{"formula": "K3B6O10Br", "sg": "R3m", "xc": "r2SCAN", "elastic constant (C11) [GPa]": 133, "elastic constant (C12) [GPa]": 27.9, "elastic constant (C13) [GPa]": 41.2, "elastic constant (C33) [GPa]": 62.4, "elastic constant (C44) [GPa]": 43.1, "elastic constant (C14) [GPa]": 19.5}
{"formula": "C₃H₁₀CaCl₂N₂O₄", "sg": "P1̄", "case": "n-type carriers", "xc": "r²SCAN + SOC", "remark": "The electrons are so heavy that they may hop rather than move in bands, which the calculation assumes", "Seebeck coefficient at 600 K (doping 1e+18 per cm³) [μV/K]": -762, "Seebeck coefficient at 600 K (doping 1e+19 per cm³) [μV/K]": -563, "Seebeck coefficient at 600 K (doping 1e+20 per cm³) [μV/K]": -365, "Seebeck coefficient at 600 K (doping 1e+21 per cm³) [μV/K]": -170}
{"formula": "novgorodovaite (Ca₂(C₂O₄)Cl₂·2H₂O)", "case": "calculated at 300 K", "xc": "r2SCAN", "lattice thermal conductivity (a) [W/(m K)]": 4.8, "lattice thermal conductivity (b) [W/(m K)]": 2.9, "lattice thermal conductivity (c) [W/(m K)]": 3.2}
{"formula": "NaGe2N3", "sg": "Cmc21", "xc": "r2SCAN", "mean longitudinal polar phonon [meV]": 82}
{"formula": "HfZrTiNi₃PdAs₄", "sg": "Pm", "xc": "r²SCAN + SOC", "remark": "The undoped crystal's own electrons and holes change the coefficient by 10 μV/K or more up to 10²⁰ per cm³ at 300 K, up to 10²¹ at 600 K and up to 10²¹ at 900 K, and the second set's often at heavier doping and lower temperature too. Those values, of which some even have their sign reversed, hang on the overlap, and on giving electrons and holes the same relaxation time. r2SCAN can close a real gap. HSE06 gives these bands no gap", "undoped Seebeck coefficient (third, 300 K) [μV/K]": -14, "undoped Seebeck coefficient (third, 600 K) [μV/K]": -54, "undoped Seebeck coefficient (third, 900 K) [μV/K]": -85}
{"formula": "RhSeF", "sg": "P3m1", "case": "p-type transport", "xc": "HSE06 + SOC", "Seebeck coefficient at 600 K (doping 1e+18 per cm³) [μV/K]": 575, "Seebeck coefficient at 600 K (doping 1e+19 per cm³) [μV/K]": 378, "Seebeck coefficient at 600 K (doping 1e+20 per cm³) [μV/K]": 191, "Seebeck coefficient at 600 K (doping 1e+21 per cm³) [μV/K]": 65}
{"formula": "SrCoRuO6", "sg": "P312", "xc": "r²SCAN+U and HSE06", "highest polar longitudinal frequency [cm-1]": 709}
{"formula": "Dy2CdGe2", "sg": "P4/mbm", "case": "holes", "xc": "HSE06", "Seebeck coefficient at 300 K (doping 1e+18 per cm³) [μV/K]": 0, "Seebeck coefficient at 300 K (doping 1e+19 per cm³) [μV/K]": 0, "Seebeck coefficient at 300 K (doping 1e+20 per cm³) [μV/K]": 0, "Seebeck coefficient at 300 K (doping 1e+21 per cm³) [μV/K]": 0}